Simulation summary

- Ti-doped polar orthorhombic ZrO2 (Pca2₁) with Ti on 6.25% of cation sites, (001) film at -1% biaxial strain, one quasi-random Zr30Ti2O64 cell, single domain, axis 1 the long one and 3 along the polarization as counted from fluorite: r2SCAN meta-GGA (remark: not checked against measurements) piezoelectric constant e33 -1.60 C/m², piezoelectric constant e31 -2.53 C/m², piezoelectric constant e32 -2.47 C/m², piezoelectric constant e15 -0.40 C/m², piezoelectric constant e24 0.75 C/m²
- 4H-SiC(0001) with a single fluorine atom chemisorbed on each first-layer Si atom, etch step (*C)3SiF + HF(g) → (*C)2SiF2 + *CH (HF breaking the Si-C back bond), 0.98 nm² cell: HSE06-D3(BJ)//r2SCAN+rVV10 with a ωB97M-V cluster correction (remark: not checked against measurements; on the hexagonally stacked one of this polytype's two terraces) adsorption energy before reaction (negative if bound) -0.07 eV, reaction energy (from the separated reactants to the product) 1.26 eV